Calculated properties

compound & space group & theory & film extinction coefficient at 532 nm & n (film, λ = 532 nm) \\
\hline
Tl$_{2}$Te$_{3}$O$_{7}$ & P$\bar{1}$ & r2SCAN with the gap of HSE06, with independent particles & 0.00 & 2.28 \\